First-principles data

Calculations on ordered In0.8Ga0.2P0.2Sb0.8 in Cm (under biaxial strain of +2% in the (010) plane) with PBE yield an E(ε) − E(0) of 6.312 meV atom⁻¹ and a half-trace of the in-plane stress tensor (compression negative) of 1.664 GPa.
Calculations on ScGaN2 in P4/mmm (on the lattice of ScAlN2) with PBE (remark: without LO-TO splitting) yield a highest optical phonon frequency at Γ of 592 cm-1.
With SevenNet-0 (machine-learned potential), we obtain for AgCuAl2 in P-6m2 (+1% biaxial strain in the (10-10) plane) a volume of 15.6 Å^3/atom.
With r2SCAN, we obtain for ordered Hf0.5Ti0.5O2 in Pmmm ([001]–[100] shear strain: +4.5%) a mean distance to the closest neighbouring atom of 1.992 Å, a shortest Hf nearest-neighbour distance of 2.020 Å and a maximum first-shell bond length around hafnium of 2.084 Å.